N_O defect near the interface between amorphous Al$_{2}$O$_{3}$ and the amorphous InGaZn$_{4}$O$_{7}$ beneath it, 1.0 Å into the amorphous InGaZn4O7 from interface 1, at a site bonded to 1 Al + 2 Ga + 1 Zn by hybrid DFT (HSE06) (remark: one site in one model; a metastable level; includes a wider rearrangement of the stack; this method missed its lab check; includes rebonding) → ΔQ (+1/0) 17.8 amu^½ Å
c-Si, complex of Al on a lattice site and B on a lattice site, net spin 0 μB at charge 0 and 1 μB at charge -1 by HISS → ΔQ (0/-1) 2.66 amu^½ Å, largest shift in atomic position between the relaxed 0 and -1 charge states 0.43 angstrom
wurtzite ZnO in P63mc, N on O's site next to a vacancy of Zn, net spin 2 μB at charge -1 and 1 μB at charge -2 by hybrid DFT (HSE06) (remark: one charge is never the lowest (negative U)) → ΔQ (-1/-2) 2.55 amu^½ Å, largest shift in atomic position between the relaxed -1 and -2 charge states 0.19 angstrom
zinc-blende AlAs, Cr substituting for Al, net spin 2 μB at charge +1 and 3 μB at charge 0 by DFT (r2SCAN) (remark: may be a broken-symmetry spin state) → ΔQ (+1/0) 2.36 amu^½ Å, largest shift in atomic position between the relaxed +1 and 0 charge states 0.13 angstrom
4H-SiC in P63mc, B on C's site next to a vacancy of Si, on the hexagonal site of Si and the quasi-cubic site of C, net spin 1 μB at charge 0 and 2 μB at charge -1, in a metastable form at charge 0 by DD-r2SCAN (remark: the same atoms are lower as another defect; may be a broken-symmetry spin state) → ΔQ (0/-1) 0.93 amu^½ Å, largest shift in atomic position between the relaxed 0 and -1 charge states 0.18 angstrom
interstitial O near the a-Al$_{2}$O$_{3}$/a-InGaZnO$_{4}$ interface, 4.1 Å into the amorphous InGaZnO4 from interface 2, bonded to 1 Ga + 1 O + 1 Zn at charge 0, bonded to 1 Al + 2 In + 1 Zn at charge -2 by hybrid DFT (HSE06) (remark: one site in one model; a metastable level; not converged with the cell's size; its depth differs with its charge; this method missed its lab check; includes rebonding) → ΔQ (0/-1) 22.3 amu^½ Å
O vacancy near the interface of a ZrO$_{2}$ and SiO$_{2}$ bilayer on Si(001), ZrO$_{2}$ outermost, 1.7 Å into the amorphous SiO2 from interface 3, the second interface of SiO2 with ZrO2, at a site bonded to 2 Si by hybrid DFT (HSE06) (remark: one site in one model; one charge is only metastable; this method missed its lab check; includes rebonding) → ΔQ (+1/0) 9.1 amu^½ Å
HfO2 in Pca21, N on O's site, on the O site with 4 Hf neighbours at a mean 2.18 Å, net spin 1 μB at charge 0 and 0 μB at charge -1, in a metastable form at charge 0 by DFT (r2SCAN) → ΔQ (0/-1) 3.19 amu^½ Å, largest shift in atomic position between the relaxed 0 and -1 charge states 0.12 angstrom
α-quartz SiO$_{2}$ in P3$_{2}$21, no. 154, complex of C substituting for Si and F substituting for O, net spin 1 μB at charge 0 and 0 μB at charge -1, in a metastable form at charge -1 by hybrid DFT (HSE06) (remark: it has rearranged away from the named sites) → ΔQ (0/-1) 2.39 amu^½ Å, largest shift in atomic position between the relaxed 0 and -1 charge states 0.27 angstrom
interstitial Si near the interface of SiO2 on Si(001) (model 3), 1.0 Å into the amorphous SiO2 from interface 1, bonded to 3 O at charge +2, bonded to 1 H + 3 Si at charge 0 by hybrid DFT (HSE06) (remark: one site in one model; one charge is only metastable; the defect moves or rebonds away from this site; this method missed its lab check; includes rebonding) → ΔQ (+2/+1) 19.1 amu^½ Å
zinc-blende GaAs in F-43m, Ga on As's site next to a vacancy of As, net spin 1 μB at charge -2 and 0 μB at charge -3, in a metastable form at charge -2 by DFT (r2SCAN) (remark: one charge is never the lowest (negative U); the same atoms are lower as another defect) → ΔQ (-2/-3) 2.55 amu^½ Å, largest shift in atomic position between the relaxed -2 and -3 charge states 0.14 angstrom
indium vacancy near the interface between Al$_{2}$O$_{3}$ and As-terminated In$_{0.5}$Ga$_{0.5}$As(001), 5.4 Å into the In0.5Ga0.5As from interface 2, the lower As-terminated (001) face of In0.5Ga0.5As against Al2O3, at a site bonded to 4 As by hybrid DFT (HSE06) (remark: one site in one model; a metastable level; the defect moves or rebonds away from this site; this method missed its lab check; includes rebonding) → ΔQ (+1/0) 33.6 amu^½ Å
tetragonal SrTiO$_{3}$ in I4/mcm, no. 140, Os substituting for Ti, net spin 2 μB at charge 0 and 1 μB at charge -1 by HISS (remark: depends on the cell's size; may include a distortion of the host itself) → ΔQ (0/-1) 1.74 amu^½ Å, largest shift in atomic position between the relaxed 0 and -1 charge states 0.08 angstrom
monoclinic ZrO2 in P21/c, Cu on Zr's site, net spin 0 μB at charge -1 and 1 μB at charge -2 by DFT (r2SCAN) (remark: the spin is unsure) → ΔQ (-1/-2) 1.77 amu^½ Å, largest shift in atomic position between the relaxed -1 and -2 charge states 0.14 angstrom
rutile SnO2 in P42/mnm, Tc on Sn's site, net spin 1 μB at charge +2 and 2 μB at charge +1 by HISS → ΔQ (+2/+1) 1.51 amu^½ Å, largest shift in atomic position between the relaxed +2 and +1 charge states 0.09 angstrom
wurtzite AlN in P63mc, Mg on Al's site next to interstitial H, net spin 0 μB at charge 0 and 1 μB at charge -1, in a metastable form at charge -1 by hybrid DFT (HSE06) (remark: one charge is never the lowest (negative U)) → ΔQ (0/-1) 1.63 amu^½ Å, largest shift in atomic position between the relaxed 0 and -1 charge states 0.76 angstrom
an S vacancy near the interface of amorphous HfO2 on monolayer WS2, 1.5 Å into the monolayer WS2 from interface 1, at a site bonded to 3 W by HSE06+D3(BJ) (remark: one site in one model; this method missed its lab check) → ΔQ (0/-1) 1.9 amu^½ Å
zinc-blende SiGe in F-43m, no. 216, complex of a Si-site vacancy and H at an interstitial site, an ordered alloy, net spin 1 μB at charge 0 and 2 μB at charge -1 by DD-r2SCAN (remark: the spin is unsure) → ΔQ (0/-1) 3.40 amu^½ Å, largest shift in atomic position between the relaxed 0 and -1 charge states 0.21 angstrom
α-Al$_{2}$O$_{3}$, Zr substituting for Al, net spin 0 μB at charge +1 and 1 μB at charge 0 by hybrid DFT (HSE06) → ΔQ (+1/0) 1.12 amu^½ Å, largest shift in atomic position between the relaxed +1 and 0 charge states 0.09 angstrom
InGaZnO$_{4}$ in P2/m, no. 10, complex of Al substituting for Zn and a Ga-site vacancy, with its cations ordered, net spin 1 μB at charge +1 and 0 μB at charge 0 by HISS (remark: one charge is never the lowest (negative U)) → ΔQ (+1/0) 3.27 amu^½ Å, largest shift in atomic position between the relaxed +1 and 0 charge states 0.25 angstrom
HfZrO$_{4}$ in Pc, no. 7, Rh substituting for Hf, net spin 1 μB at charge -2 and 0 μB at charge -3, in a metastable form at charge -3 by DFT (r2SCAN) → ΔQ (-2/-3) 3.90 amu^½ Å, largest shift in atomic position between the relaxed -2 and -3 charge states 0.56 angstrom
hafnon (HfSiO$_{4}$), Ti substituting for Hf, net spin 1 μB at charge +1 and 0 μB at charge 0 by hybrid DFT (HSE06) → ΔQ (+1/0) 3.29 amu^½ Å, largest shift in atomic position between the relaxed +1 and 0 charge states 0.42 angstrom
zinc-blende BN, Mn substituting for B, net spin 2 μB at charge +2 and 1 μB at charge +1 by DD-r2SCAN → ΔQ (+2/+1) 0.39 amu^½ Å, largest shift in atomic position between the relaxed +2 and +1 charge states 0.03 angstrom
Al vacancy near the interface of a Si$_{3}$N$_{4}$ layer on the polar faces of Al$_{0.25}$Ga$_{0.75}$N, 5.8 Å into the Al0.25Ga0.75N from interface 1, the metal face, (0001), of Al0.25Ga0.75N against Si3N4, at a site bonded to 4 N by hybrid DFT (HSE06) (remark: one site in one model; the defect moves or rebonds away from this site; this method missed its lab check; includes rebonding) → ΔQ (+3/0) 11.0 amu^½ Å